Formula	System	Functional	Remark	Result
Ge(111), with one H on each top Ge atom	etch step (*Ge)3Ge(CH3) + HCl(g) → (*Ge)2GeCl(CH3) + *GeH (HCl breaking the Ge-Ge back bond), 1.25 nm² cell	r2SCAN+rVV10	this method missed its lab check on barriers; a lower path may exist	energy barrier from the adsorbed state 1.74 eV; relative energy of the transition state, with the separated reactants as zero 1.59 eV; reverse reaction barrier 1.15 eV; max_(i<j) (Ej − Ei) along the reaction path 1.74 eV
(101) surface of α-cristobalite SiO₂ with 4.9 Q³ silanols per nm²	reaction O-InMe(dmp)* + NH3 → O-In(NH2)(dmp)* + CH4 (co-reactant's ligand exchange; following O-H* + InMe2(dmp) → O-InMe(dmp)* + CH4; the grafted In is bonded to one O of the surface; dmp = 3-dimethylaminopropyl), cell area 1.63 nm²	HSE06-D3(BJ)//r2SCAN+rVV10 with a ωB97M-V cluster correction	r2SCAN+rVV10 missed its lab check on barriers; a higher saddle may lie on the way	reaction barrier with respect to the adsorbed initial state 1.41 eV; energy of the activated complex with the isolated reactants taken as zero 0.76 eV
otherwise clean InAs(110)	reaction PH3(g) + Cl* → PH2* + HCl(g) (exchange with a surface group; the molecule's H atom bonds to the surface group's Cl atom, and the rest of the molecule stays on the surface) at a surface In atom, a neighbouring As bears H, 1.57 nm² cell	r2SCAN+rVV10	not checked against measurements; no saddle was found; the barrier may be largely the molecule's release from another site	energy barrier measured from the adsorbed state 1.93 eV
(111) surface of silicon with every outermost atom terminated by a single hydrogen atom	etch step (*Si)2SiI2 + I2(g) → (*Si)SiI3 + *SiI (I2 breaking the Si-Si back bond; once the site has reacted with 1 HI), cell area 1.15 nm²	RPBE//r2SCAN+rVV10	r2SCAN+rVV10 missed its lab check on barriers; a lower path may exist; other bonds change too; the saddle covers only part of the step	activation energy Ea with respect to the adsorbed reactant state 2.16 eV; transition-state energy minus the sum of the isolated reactant energies 2.19 eV; reverse barrier from an intermediate 0.31 eV; effective activation energy Ea,eff (greatest rise from any state to any later state) 2.19 eV
hydroxylated monoclinic HfO2(-111), with 2.3 terminal OH, 2.3 bridging OH and 2.3 H2O per nm²	reaction O-H* + Ta(NMe2)5 → O-Ta(NMe2)4* + HNMe2 (first ligand exchange), 1.31 nm² cell	ωB97M-V//r2SCAN+rVV10	r2SCAN+rVV10 missed its lab check on barriers	energy barrier measured from the adsorbed state 0.11 eV; ΔE‡ measured from the infinitely separated reactants -0.91 eV; activation energy of the reverse reaction starting from the adsorbed products 0.57 eV
otherwise H-covered 3C-SiC(001)-2×1	reaction SiCl4(g) → SiCl3* + Cl* (dissociative adsorption) at the two atoms of one dimer (bare Si and bare Si), 1.52 nm² cell	HSE06-D3(BJ)//r2SCAN+rVV10	r2SCAN+rVV10 missed its lab check on barriers	energy barrier measured from the adsorbed state 0.12 eV; ΔE‡ measured from the infinitely separated reactants -0.53 eV; Ea,rev 2.79 eV; ΔE‡_overall, largest rise from any state to a subsequent one 0.12 eV
non-crystalline Al₂SiO₅	reaction Si-O + HCl → Si-Cl + H-O of one molecule with one Si-O bond, one typical bond, r = 1.61 Å, θ(Si–O–Si) = 144°, nearest neighbors of attacked Si: 4 O, of leaving O: 2 Si	rev-vdW-DF2 on r2SCAN+rVV10 geometries	barely checked against measurements; a learned potential made the glass; other bonds change too; probably about 0.2 eV too low, to judge by coupled cluster on molecules; the search is unsure in glasses with a metal; includes the molecule's move from another atom, where it may react more easily	E_act with respect to the molecule's most favorable state next to the bond 2.48 eV
clean c(4×4)β-reconstructed AlAs(001) surface	reaction AsH3(g) → AsH2* + H* (dissociative adsorption) at the two atoms of one dimer (bare As and bare As), the block's centre dimer, cell area 1.28 nm²	RPBE//r2SCAN+rVV10	r2SCAN+rVV10 missed its lab check on barriers	reaction barrier with respect to the adsorbed initial state 1.57 eV; energy of the activated complex with the isolated reactants taken as zero 1.73 eV; effective activation barrier E_eff (maximum height of any state above any preceding state) 1.73 eV
a-InGaZnO₄ slab with a surface OH concentration of 6.9 per nm²	reaction O-SiMe2(NMe2)* + H2O → O-SiMe2(OH)* + HNMe2 (co-reactant's ligand exchange; following O-H* + SiMe2(NMe2)2 → O-SiMe2(NMe2)* + HNMe2; the grafted Si is bonded to one O of the surface), cell area 1.16 nm²	rev-vdW-DF2//r2SCAN+rVV10	r2SCAN+rVV10 missed its lab check on barriers; a higher saddle may lie on the way; one patch of a glass that a learned potential made	activation barrier from an intermediate 0.98 eV; energy of the activated complex with the isolated reactants taken as zero 0.20 eV; reverse barrier from an intermediate 0.18 eV
non-crystalline LaAlO₃	reaction Al-O + H2O → Al-OH + H-O of one molecule with one Al-O bond, at one 1.71 Å bond between the attacked Al (bonded to 4 O) and the leaving O (bonded to 1 Al and 2 La, at 128° and 130° to the bond), selected for its low transition state	rev-vdW-DF2 on r2SCAN+rVV10 geometries	barely checked against measurements; a learned potential made the glass; other bonds change too; probably about 0.2 eV too low, to judge by coupled cluster on molecules; the search is unsure in glasses with a metal; includes the molecule's move from another atom, where it may react more easily; the attacked bond doesn't fully break	E_act with respect to the molecule's most favorable state next to the bond 0.30 eV
clean InN(10-10)	reaction GeH4(g) → GeH3* + H* (dissociative adsorption; GeH3 goes to the In atom and H to the N atom) at two bonded surface atoms (bare In and bare N), 1.61 nm² cell	r2SCAN+rVV10	this method missed its lab check on barriers; the saddle may be that of another motion	activation energy from an intermediate 1.36 eV; ΔE‡ measured from the infinitely separated reactants -0.29 eV; Ea,rev 2.29 eV
(110) face of GaP, otherwise bare	reaction PH3(g) + Cl* → PH2* + HCl(g) (exchange with a surface group; the molecule's H atom bonds to the surface group's Cl atom, and the rest of the molecule stays on the surface) at a surface Ga atom, H adsorbed on a neighboring P atom, simulation cell of 1.25 nm²	HSE06-D3(BJ)//r2SCAN+rVV10	not checked against measurements; the barrier may be largely the molecule's release from another site; the saddle may be that of another motion	reaction barrier with respect to the adsorbed initial state 1.76 eV; energy of the activated complex with the isolated reactants taken as zero 0.47 eV; Ea,rev (from adsorbed products) 0.04 eV; overall activation energy (maximum energy increase from any state to any later state, including desorption) 2.19 eV